Simulation summary

crystal & symmetry & system & theory & remark & result \\
\hline
V_C near the polar-face nitrided SiO$_{2}$–4H-SiC interface & - & 6.4 Å into the 4H-SiC from interface 1, the Si face, (0001), of 4H-SiC against nitrided SiO2, at a site bonded to 4 Si, Fermi level at the VBM of 4H-SiC, against graphite & HSE06 & one site in one model; not checked against measurements & ΔE$_{f}$, charge state +2 1.57 eV; ΔE$_{f}$, charge state +1 3.01 eV; ΔE$_{f}$, charge state 0 4.52 eV; ΔE$_{f}$, charge state -1 7.26 eV; ΔE$_{f}$, charge state -2 10.12 eV \\
*Ir(CH$_{2}$CHCH$_{2}$)$_{3}$ → *Ir(CH$_{2}$CHCH$_{2}$)$_{2}$(CH$_{2}$CCH$_{2}$) + *H on CH$_{3}$C*-precovered Ir(111), 5.0 CH$_{3}$C* nm⁻² & - & A = 1.61 nm² & harmonic transition-state theory on rev-vdW-DF2 & this method missed its lab check on clean surfaces' barriers; the barrier may be too low, as DFT didn't follow the whole path & log10 k$_{f}$(200 °C) in s⁻¹ 10.1; log10 k$_{f}$(300 °C) in s⁻¹ 10.7; log10 k$_{f}$(400 °C) in s⁻¹ 11.1; log10 of the reverse reaction rate per site in s⁻¹ at unit coverages and 300 °C -4.8 \\
amorphous In-Ga-Zn oxide (In:Ga:Zn = 2:3:1) & - & Ga atom (bonded to 4 O; to 5 O without the defect; 2.37 Å from the defect) at an O vacancy (charge +2; the missing O was bonded to 2 In and 2 Ga; nearest metals Ga at 2.1 Å, In at 2.3 Å, Ga at 2.4 Å, In at 2.7 Å and Ga at 3.3 Å) & HSE06 on r2SCAN geometries & such values missed their lab check; a learned potential made the glass & ⁷¹Ga QCC (C_Q) -21.1 MHz \\
amorphous GaZnO_x (Ga/Zn = 1/5) & - & O atom (bonded to 4 Zn; 3.80 Å from the defect) at an O vacancy holding one H (charge -1; as H on metal; the missing O was bonded to 5 Zn; nearest metals Zn at 2.0 Å, Zn at 2.0 Å, Zn at 2.2 Å, Zn at 2.4 Å and Zn at 2.5 Å) & HSE06 on r2SCAN geometries & such values missed their lab check; a learned potential made the glass; it may ionize in a larger cell; metals trap two of the electrons, and in HSE06 such forms are almost never as stable as charge +1 & C_Q(¹⁷O) -2.78 MHz \\
attack of the HO$_{2}$⁻ anion on the Si-N bond of the silicon nitride model cluster Si(NH$_{2}$)$_{2}$(OH)-N(SiH$_{3}$)$_{2}$ in aqueous solution, cleaving it with the O-O bond of the anion preserved & - & 1 M etchant, 3 more waters treated explicitly, associative channel, distinct from the lowest-lying path found & LC-ωPBE-D3(BJ)/SMD//B3LYP-D4 & this method missed its lab check; ωB97M-V's Si-N barriers are far below those from measured etch rates & effective activation Gibbs energy at 25 °C (maximum rise above the lowest preceding minimum, reactants included) 59.3 kJ mol⁻¹ \\
rs-Zn$_{0.67}$Mg$_{0.33}$O with 4.17 cation% Ca & - & unstressed, disorder represented by a single Zn$_{30}$Mg$_{16}$Ca$_{2}$O$_{48}$ quasirandom cell & r2SCAN+rVV10 & not checked against measurements & cell length a 4.259 Å \\
gas-phase protolysis PtH(CH3)2Cp + H2 → PtH2(CH3)Cp + CH4 & - & - & ωB97M-V//ωB97X-D3(BJ) & this method missed its lab check on activation energies; part of the path wasn't followed, so the barrier may be higher & enthalpic barrier at 298 K from infinitely separated reactants along the singlet reaction path 194.8 kJ mol⁻¹ \\
short-circuited IrAl(001)/Zn$_{0.67}$Mg$_{0.33}$O(0001)/IrAl(001) capacitor with a wurtzite film and Al-terminated electrodes & - & t = 8 cation planes, ordered alloy with the scarcer cation in zigzag chains, IrAl (CsCl structure) with in-plane lattice set to the film's, uniformly polarized & LDA on r2SCAN+rVV10 geometries & the same calculation in HSE06 missed its lab check; the electrode is strained by up to 6.2%; an interface reacted; a band edge is near the Fermi level in r2SCAN+rVV10, so carriers may spill into the film & n-type SBH (polarization away from the interface) -0.97 eV; φ$_{Bn}$ at the interface where P points from the film into the electrode -0.39 eV; depth of the valence-band maximum below the electrode Fermi level (P away from the interface) 2.61 eV; p-type Schottky barrier with polarisation pointing towards the interface 2.03 eV \\
reaction N2H4* → 2 NH2* on Rh(111) precovered with 1.9 (MeCp) per nm² & - & A = 1.57 nm² & harmonic transition-state theory on RPBE//rev-vdW-DF2 & - & log10 k$_{f}$(200 °C) in s⁻¹ 7.1; log10 k$_{f}$(300 °C) in s⁻¹ 8.0; log10 k$_{f}$(400 °C) in s⁻¹ 8.6; log10 of the reverse reaction rate per site in s⁻¹ at unit coverages and 300 °C -3.2 \\
MoP & P$\bar{6}$m2 & point defect Ga$_\text{i}$ & RPBE on r2SCAN geometries & not checked against measurements & dissolution energy of Ga, referenced to bulk Ga 5.50 eV \\
single Zr atom on free-standing 1H-MoS$_{2}$ monolayer with a double O_S substitution at one S column & - & - & rev-vdW-DF2 on r2SCAN+rVV10 geometries & the same calculation in r2SCAN+rVV10 missed its lab check & saddle-point energy for passing through, measured from the free-atom limit -1.81 eV; energy relative to an adatom on the pristine sheet at the transition state for passing through 1.59 eV \\
α-AlF3(01-12) with one added AlF3 unit & - & reaction Al* + 3 F* + 3 NH3(g) → Al(NH2)3(g) + 3 HF(g) at the added Al atom (originally bonded to 5 F), 1.92 nm² cell & ωB97M-V//r2SCAN+rVV10 & r2SCAN+rVV10 missed its lab check on which materials etch & ΔE$_{overall}$ per atom removed 6.25 eV \\
Ni$_{2}$Al$_{3}$ & P$\bar{3}$m1 & randomly distributed substitutional F on Ni sites, Ni-site fraction 15%, overall site fraction 6.0/100 & r2SCAN on PBEsol geometries & many defects may have changed form on relaxing & density of states at the Fermi level 0.24 states/(eV atom) \\
amorphous InGaZnO$_{4}$ surface model (OH coverage = 6.9 nm⁻²) & - & band of the bend of OH bonded to Ga and In (the lower in wavenumber of 2 such; one mode per cell) at the reacting site before the step O-H* + O-SiMe2(NMe2)* → (O)2SiMe2* + HNMe2 (earlier: SiMe2(NMe2)2 binds at O-H and loses NMe2 as HNMe2), simulation cell of 1.2 nm² & PBEsol & not checked against measurements; one small patch, and a learned potential made the glass; rough, from few k-points & absolute IR intensity A per cell (E ∥ surface, both directions summed) 2.6 km/mol \\
amorphous phase of In-Ga-Zn-O with 3:1:1 cation stoichiometry & - & O atom (bonded to 3 In and 1 Zn; 3.13 Å from the defect) at an O vacancy with one H 2.9 Å away (charge -1; as H on metal; the missing O was bonded to 2 In, 1 Ga and 1 Zn; the metals nearest to the vacant site are In at 1.4 Å, Ga at 1.7 Å, In at 2.5 Å, Zn at 2.5 Å and In at 3.6 Å) & r²SCAN & not checked against measurements; a learned potential made the glass; metals trap two of the electrons, and in HSE06 such forms are almost never as stable as charge +1; without the cell's charged background, about 0.2 eV higher per unit of positive charge; with the core hole its sign may differ & initial-state O 1s core-level shift (CLS) from the mean O binding energy in the defect-free film 0.03 eV; O 1s binding energy shift without final-state effects, relative to the same atom in the absence of the defect 0.01 eV \\
initially bare Ge(100), with buckled dimers (p(2×2)), after adsorbing 9.4 I per nm² & - & removal of one surface atom as GeI4(g), 1.28 nm² cell & RPBE//r2SCAN+rVV10 & not checked against measurements; a rebuilt layer, which a real surface needn't reach; an upper bound & minimum removal energy over the sites sampled, any ligands coming from the surface -0.46 eV \\
RuCp2 adsorbed on bare tetragonal SrTiO3(001), TiO2-ended & - & coverage 0.83 per nm², intact & HSE06-D3//r2SCAN+rVV10 & not checked against measurements; the real surface's reconstruction is left out & E$_{ads}$ (negative for stable adsorption) -1.17 eV \\
non-crystalline La$_{2}$Si$_{2}$O$_{7}$ & - & one Kr atom & rev-vdW-DF2 on r2SCAN+rVV10 geometries & not checked against measurements; a learned potential made the glass; in some cells a lower path may be missing, or the top is approximate, as no saddle converged, or what the saddle joins is unconfirmed, or one of the path's saddles is unconfirmed, so the barrier may be too low, or the energy may include a settling of the glass, or the gas only turns or shifts at the saddle & activation energy for permeation, from the gas phase to the top of the easiest path through the glass (median of 5 cells) 3.31 eV \\
amorphous In-Ga oxide (In:Ga = 1:2) & - & Ga atom (bonded to 6 O at 1.92 to 2.16 Å), defect-free, quenched sample 8 & LAK on r2SCAN geometries & such values missed their lab check; a learned potential made the glass & ⁷¹Ga QCC (C_Q) 16.4 MHz \\
4H-SiC & - & point defect Ca$_\text{Si}$, 4H polytype, charge -1, spin 1/2, on the quasi-cubic site of Si, about Cs symmetry, nucleus: C with 3 Si at 1.80 to 1.81 Å and 1 Ca at 2.23 Å, 3.76 Å from the atom with the most spin, mean of 2 alike & r2SCAN on HSE06 geometries & - & Voronoi atomic spin population ρ 0.047 electrons \\
β-Si3N4(0001) with 6.0 NH2 and 6.0 NH per nm² & - & C atom (in a molecule with no bond to the surface; bonded to 2 H and 2 C) of intact adsorbed (2,4-dimethylpentadienyl)(ethylcyclopentadienyl)ruthenium, coverage 0.67 per nm² & r2SCAN ΔSCF on r2SCAN+rVV10 geometries & its lab check passed, but had no case like this & C 1s BE (vs. E$_{vac}$ of the adsorbate-free surface, one-point calibration to experiment) 289.81 eV \\
bare m-ZrO$_{2}$($\bar{1}$11) surface & - & surface Zr atom (bonded to 6 O, and to S of the adsorbate; 1.3 Å below the adsorbate-free surface's top heavy atom) beside reacted MeSH (split into CH3S (on Zr) and H (on O)), adsorbed at an areal density of 0.75/nm² & r2SCAN ΔSCF on r2SCAN+rVV10 geometries & its lab check passed, but had no case like this; its calibration, in a metal, may not carry over; other products may be lower; less sure for a transition metal in a compound & Zr 3d5/2 BE (vs. E$_{vac}$ of the adsorbate-free surface, one-point calibration to experiment) 186.54 eV \\
monoclinic HfO$_{2}$ & - & Y$_\text{Hf}$-Cu$_\text{i}$, charge +1, spin 1/2, about C1 symmetry, nucleus: Cu with 4 O at 1.90 to 1.92 Å and 2 Hf at 2.55 Å, part of the defect and with the most spin & PBEsol on HSE06 geometries & not checked against measurements & ⁶³Cu quadrupole coupling constant C$_{Q}$ -11.7 MHz \\
amorphous Ga-Zn oxide (Ga:Zn = 1:1) & - & O atom (of a hydroxyl; neighbours Zn at 1.96 Å (which has 4 O), Zn at 2.01 Å (4 O), Zn at 2.09 Å (4 O); H at 0.974 Å; 0.97 Å from the defect) at an O vacancy holding two H (charge +2; as one H on metal and a hydroxyl; the missing O was bonded to 2 Ga and 1 Zn; nearest metals Ga at 1.8 Å, Zn at 2.2 Å, Ga at 2.9 Å, Zn at 3.1 Å and Ga at 3.2 Å) & r²SCAN & not checked against measurements; a learned potential made the glass; without the cell's charged background, about 0.2 eV higher per unit of positive charge; with the core hole its sign may differ & initial-state O 1s core-level shift (CLS) from the mean O binding energy in the defect-free film 0.78 eV; O 1s binding energy shift without final-state effects, relative to the same atom in the absence of the defect 1.35 eV \\
Pca2₁ ZrO$_{2}$ with 6.25% V on cation sites and 3.12% N on anion sites & - & zero external stress, one Zr$_{30}$V$_{2}$O$_{62}$N$_{2}$ SQS supercell, one domain, index 1 for the long axis and 3 for the polar axis, pointing along P relative to fluorite & r2SCAN+rVV10 & not checked against measurements & 31 component of the piezoelectric stress tensor e -2.43 C m⁻²; 32 component of the piezoelectric stress tensor e -2.22 C m⁻²; 15 component of the piezoelectric stress tensor e -0.41 C m⁻²; 24 component of the piezoelectric stress tensor e 0.74 C m⁻² \\
α-cristobalite SiO$_{2}$(101) surface with 4.9 single silanol groups per nm² & - & O atom (in C9H17N2O3Zr; bonded to H and O; donating an H bond to O) of the adsorbed product of the step O-Zr(C5H5)(NMe2)2* + O3 → O-Zr(C5H5)(NMe2)(NMeCH2-OOOH)* (earlier: ZrCp(NMe2)3 binds at O-H and loses NMe2 as HNMe2), adsorbed at an areal density of 0.61/nm² & HSE06 ΔSCF on r2SCAN+rVV10 geometries & not checked against measurements; the product may have lower forms; less sure, as electrons probably drifted into a level that the hole pulls down & O 1s core-level shift (CLS) from O bonded to O in the free O$_{3}$ molecule -2.55 eV \\
the reactant complex of the gas-phase ligand exchange WBr5 + Al(C2H5)3 → W(C2H5)Br4 + Al(C2H5)2Br & - & doublet & ωB97X-D3(BJ) & - & d(Al–Br) for the bond formed by the reaction 2.70 Å; Al-Br MBO (bond formed on reaction) 0.30 \\
reactant complex of the gas-phase abstraction Co(Me-amd)2 + OH → Co(CH3NC(CH2)NCH3)(Me-amd) + H2O & - & quintet; Me-amd: N,N'-dimethylacetamidinate & ωB97M-V//ωB97X-D3(BJ) & not checked against measurements & enthalpy at 298 K with respect to the infinitely separated reactants -151.6 kJ mol⁻¹ \\
second intermediate in the aqueous cleavage of the Si-O bond of Si(CH2OH)(OH)2-OSiH3 (a cluster model of a low-k film or a silane's monolayer) by HF with H3O⁺ & - & 3 further explicit waters, etchant at 1 mol/L, its parts already together, associative path; at this point: adduct & ωB97M-V/SMD//B3LYP-D4 & - & bond order (Wiberg) of the Si–O linkage to the departing fragment 0.31; IAO partial charge of the central Si 1.82 e; IAO-derived partial atomic charge on the O being displaced -0.84 e; Wiberg bond index of the newly formed Si–F bond 0.53 \\
fivefold site of GaF$_{3}$(01$\bar{1}$2) & - & ligand transfer F* + BCl3 → Cl* + BFCl2, which hands Cl to a top Ga atom (originally bonded to 5 F), cell area 2.01 nm² & RPBE//r2SCAN+rVV10 & not checked against measurements; the ligand ends on another atom & reaction energy from the most strongly bound state found to the separated products 0.03 eV \\
rhombohedral LaAlO$_{3}$ & - & point defect N$_\text{O}$ & HSE06 & not checked against measurements & ZPL (e⁻ capture at q = 0) 3.53 eV; relaxation energy E$_{rel}$ (electron capture, initial charge 0) 1.05 eV; avg. phonon energy (e⁻ capture at q = 0) 63 meV; Huang–Rhys factor (lower bound) for electron capture in the 0 charge state 16.7; classical barrier for nonradiative electron capture in the 0 charge state 1.47 eV; PL peak position for radiative electron capture by the 0 charge state 2.48 eV \\
wurtzite AlN & P6$_{3}$mc & Ca$_\text{Al}$-Mg$_\text{Al}$, ground-state configuration in each charge state & HSE06 & the spin is unsure; its two charges lie on unlike sites or axes; not checked against measurements & ε(+1/0) − E$_{VBM}$ at ΔV/V = -1.5% (hydrostatic) 0.356 eV; ε(+1/0) − E$_{VBM}$ at ΔV/V = +1.5% (hydrostatic) 0.359 eV; ε(+1/0) − E$_{VBM}$ at -2% biaxial (001) strain 0.471 eV; ε(+1/0) − E$_{VBM}$ at +2% biaxial (001) strain 0.235 eV; ε(+1/0) − E$_{VBM}$ for the lowest-energy orientation under [100] uniaxial stress at -1% strain 0.383 eV; ε(+1/0) − E$_{VBM}$ for the lowest-energy orientation under [100] uniaxial stress at +1% strain 0.332 eV \\